Calculated properties

| compound | space group | case | functional | remark | result |
|---|---|---|---|---|---|
| an O vacancy with added F near the interface of HfO2 on Si(001) | - | 1.1 Å into the amorphous HfO2 from interface 1, the upper (001) face of Si against HfO2 | TASK | one site in one model; includes a wider rearrangement of the stack; the same calculation in HSE06 missed its lab check | (+1/-1) charge transition level above the Si VBM 0.98 eV |
| fcc Ir Σ7 (321)[-111] symmetrical tilt boundary containing Mo | - | site of lowest segregation energy, one solute atom per 0.83 nm² | r2SCAN meta-GGA | - | nearest Ir neighbour distance from the Mo solute 2.59 Å; Mo solute charge from Bader analysis 1.22 e; Voronoi volume of the Mo solute 13.9 Å³ |
| clean silicon (100) surface with buckled dimers in a p(2×2) arrangement | - | etch step CF3I(g) → CF3 (on 1 Si) + I (on 1 Si) (CF3I breaking its C-I bond), 1.18 nm² supercell | HSE06-D3(BJ)//r2SCAN+rVV10 | its k-points omit Γ, so the gap may be too wide | calculated electronic gap of the starting thin slab model, counting surface states 0.80 eV; slab valence band maximum (VBM) including surface states, relative to vacuum, before reaction -5.51 eV; slab LUMO energy vs. vacuum before the reaction step -4.71 eV; calculated HOMO–LUMO gap of the thin slab at the transition state, including surface states 0.82 eV; calculated Eg of the thin slab with adsorbed products, surface states included 0.96 eV |
| monoclinic HfO2 | P21/c | (Zr_Hf + S_O) complex, charge -1, spin 1/2, on the O site with 3 Hf at a mean 2.08 Å, about C1 symmetry, nucleus: Zr with 6 O at 2.18 to 2.28 Å and 1 S at 2.40 Å, part of the defect and with the most spin | HSE06 hybrid DFT | - | integrated spin magnetization in the atom's Voronoi volume 0.481 electrons; PAW-sphere s spin population of the atom 0.039 electrons; p-projected spin magnetization within the atom's PAW sphere -0.001 electrons; d-projected spin magnetization within the atom's PAW sphere 0.357 electrons; atomic f spin population ρf (PAW sphere) 0.001 electrons |
| 4H-SiC(0001):OH (1 OH per top Si) | - | band of the O-H stretch of hydrogen-bonded OH bonded to Si (the 2nd highest in wavenumber of 3 such; one mode per cell) at the reacting site after the step O-H* + Hf(NMe2)4 → O-Hf(NMe2)3* + HNMe2, 1.0 nm² supercell | rev-vdW-DF2 | an idealized termination; the product may have lower forms | ω_harm 3289 cm^-1 |
| α-cristobalite SiO2(101) with 4.9 single silanols per nm² | - | band of the La-O stretch of OH bonded to La (one mode per cell) at the reacting site before the step La-O-H* + HfCl4 → La-O-HfCl3* + HCl (earlier: LaCp3 binds at O-H and loses Cp as CpH, then H2O replaces the grafted group's Cp with OH, releasing CpH (twice)), 1.6 nm² cell | r2SCAN+rVV10 | not checked against measurements; other bonds also changed, which the equation doesn't show; less sure, as it couples to atoms that were held | IR band intensity per simulation cell (electric field along the surface normal) 120 km/mol |
| gaseous Sb(CH3NCH2)(N(CH3)2)2 | - | - | ωB97M-V//ωB97X-D3(BJ) | - | ground-state spin multiplicity 2 |
| isolated Ag adatom on Rh(111) at an A step (square microfacet) | - | - | transition-state theory on RPBE with PBEsol's prefactor | the same calculation in r2SCAN+rVV10 missed its lab check on barriers; only a scale, as the barrier is under 3 kT | terrace diffusion hop rate per path at 25 °C 1e+11 s⁻¹; terrace diffusion hop rate per path at 100 °C 1.7e+11 s⁻¹; terrace diffusion hop rate per path at 250 °C 3e+11 s⁻¹; terrace diffusion hop rate per path at 400 °C 4.2e+11 s⁻¹ |
| amorphous Zn2SiO4 | - | reaction Si-O + H2 → Si-H + H-O of one molecule with one Si-O bond, at one 1.61 Å bond picked as typical, with the attacked Si bonded to 4 O, and the leaving O to 1 Si and 2 Zn at angles of 118° and 148° to the bond | PBE0-D3(BJ) on r2SCAN+rVV10 geometries | the same calculation in r2SCAN+rVV10 missed its lab check on reaction energies; a learned potential made the glass; the search is unsure in glasses with a metal; reducing the cations instead may be far more favourable; the attacked bond doesn't fully break | energy of reaction from the separated gas molecule and glass, negative when energetically favored 1.11 eV |
| hydroxylated β-Ga2O3(010), with 5.8 terminal OH and 5.8 bridging OH per nm² | - | reaction O-GaEt2* + OH → O-GaEt(OH)* + Et (ligand's substitution by a radical; following O-H* + GaEt3 → O-GaEt2* + C2H6; the grafted Ga is bonded to one O and one OH of the surface), 1.37 nm² cell | rev-vdW-DF2//r2SCAN+rVV10 | not checked against measurements; no saddle was found; the path ends above the lowest product, and the step's own rise may be far lower | overall energy barrier including desorption (largest rise from any state to a later one) 0.34 eV |
| chlorine impurity at the (20-21)[1-210] symmetric tilt boundary in hexagonal close-packed ruthenium | - | solute concentration at the boundary of 1 atom/0.72 nm² | RPBE | only its sign in r2SCAN was checked against measurements | change in Griffith work of interfacial separation per solute atom (Rice-Wang, negative if embrittling), solute at the energetically preferred site on either fracture surface -4.88 eV |
| the gas-phase dissociation BCl3(py) → BCl3 + pyridine | - | py: pyridine | CCSD(T)//ωB97X-D3(BJ) | not checked against measurements | bond dissociation energy D_0 1.18 eV |
| InGaZnO4 | P2/m | (Zn_Ga + Ga_Zn) complex, ordered-cation model, N↑ − N↓ equivalent to 1 μB at q = +1 and 0 μB at q = 0, q = +1 not in its lowest-energy configuration but a metastable one | HISS | - | configuration coordinate displacement ΔQ for the +1/0 transition 3.39 amu^½ Å; maximum displacement of any atom between the q = +1 and q = 0 geometries 0.19 Å |
| clean (110)-oriented In0.5Ga0.5As surface | - | Cl atom (bonded to In of the surface) of reacted HCl (split into Cl (on In) and H (on As)), surface coverage 0.69 nm⁻² | HSE06 ΔSCF on r2SCAN+rVV10 geometries | not checked against measurements; the alloy is an ordered stand-in; other products may be lower | Cl 2p3/2 binding energy shift relative to Cl bonded to H in gas-phase HCl -5.09 eV |
| cyclo[CCH(O)CHCHCH]* on Cu(111) | - | - | optB88-vdW//rev-vdW-DF2 | the same calculation in rev-vdW-DF2 missed its lab check | ΔE_form with H2O, CH4 and H2 gases as the energy reference 7.33 eV |
| GaN | - | (N_i + Sc_Ga) complex, charge -1, C1 symmetry, local vibrational mode: the highest of 5, an asymmetric N-N-Ga stretch | r2SCAN meta-GGA | the structure may be metastable in r2SCAN | harmonic vibrational wavenumber 1098 cm^-1; harmonic vibrational frequency with the defect's ¹⁴N replaced by ¹⁵N 1074 cm^-1; harmonic frequency with ¹⁵N substituted for ¹⁴N at an N site 1.45 Å from the defect N atom 1087 cm^-1 |
| AlN(10-10), with one NH2 on each top Al and one H on each top N | - | band of the rock of NH2 bonded to Al and Hf (one mode per cell) at the reacting site after the step N-H* + HfCl4 → N-HfCl3* + HCl, 0.9 nm² cell | HSE06-D3(BJ) | the product may have lower forms; less sure, as it couples to atoms that were held | ω_harm 591 cm^-1 |
| the aqueous equilibrium [Ir(H2O)6]³⁺ + C2O4²⁻ ⇌ [Ir(C2O4)(H2O)4]⁺ + 2 H2O | - | ligand, in any protonation state: oxalate | DLPNO-CCSD(T)/CBS//B3LYP-D4 plus ωB97M-V/SMD solvation with no outer waters | the same calculation in ωB97M-V/SMD missed its lab check; the method's mean absolute error on like measurements is 9.5 log units | lg K for complex formation at 25 °C 31.2 |
| *Al(CH3)3 decomposition to *Al(CH3)2 + *CH3 over the Al-terminated (110) facet of Al3Ti already covered by 15.0 F adatoms per nm² | - | 1.4 nm² surface supercell | RPBE//rev-vdW-DF2 | this method puts whole depositions too far uphill; the surface itself rearranges; the layer rearranges into a lower form than its reference; the layer has a lower arrangement that the search missed; may include a further rebuilding of the surface | ΔrE for separately adsorbed species -1.39 eV |
| a free-standing (110) film of 8 cation layers cut from cubic (fluorite, Fm-3m) CeO2 | - | at +2% biaxial strain, bare | HSE06 on r2SCAN+rVV10 geometries | not checked against measurements; the k-mesh can miss a band edge | IP (average of both sides) 5.70 eV; electron affinity χ (two-surface average) 2.71 eV; calculated VBM–CBM gap (counting any surface states) 3.0 eV |
| ScN | Fm-3m | in shear on (001) along [110], other stresses relaxed | r2SCAN meta-GGA | - | ε⊥ (normal to the slip plane) at shear strain γ = 1.4% 0.0 %; ε⊥ (normal to the slip plane) at shear strain γ = 3.5% 0.1 %; ε⊥ (normal to the slip plane) at shear strain γ = 7% 0.3 %; ε⊥ (normal to the slip plane) at shear strain γ = 10.5% 0.6 %; ε⊥ (normal to the slip plane) at shear strain γ = 14% 1.1 %; ε⊥ (normal to the slip plane) at shear strain γ = 17.5% 1.9 % |
| H abstraction from CH3CH2OH* to give CH3CH2O* and H* on Mo(110) bearing 1.7 PhEt per nm² | - | 1.75 nm² cell, PhEt: ethylbenzene | r2SCAN+rVV10//rev-vdW-DF2 | not checked against measurements; the search may have missed a lower arrangement of the layer | ΔrE for separately adsorbed species -1.73 eV |
| amorphous In-Ga-Zn-O (In:Ga:Zn = 1:3:6) | - | O atom (bonded to 1 Ga and 3 Zn; 3.04 Å from the defect) at an O vacancy holding two H (charge 0; as two H on metals; the missing O was bonded to 4 Zn; nearest metals Zn at 1.8 Å, Zn at 2.1 Å, Zn at 2.4 Å, Zn at 2.8 Å and Ga at 3.4 Å) | r2SCAN meta-GGA | not checked against measurements; a learned potential made the glass; with the core hole its sign may differ | initial-state O 1s binding energy relative to the average for oxygen in the defect-free film -0.31 eV; O 1s BE shift (initial state only, same atom, defective minus pristine) 0.13 eV |
| a shorted capacitor of wurtzite Al0.67Sc0.33N (0001) between Ti-ended TiN(111) electrodes | - | 8 cation planes thick, ordered alloy with zigzag chains of the rarer cation, rock-salt TiN strained to fit the film, single domain, with Si in place of all the outermost cations at its top interface, polarized toward the top interface | TASK on r2SCAN+rVV10 geometries | not checked against measurements; the electrode is strained by up to 5.6% | normal component of the electric field within the film (negative if directed against the polarisation) 8.3 MV/cm |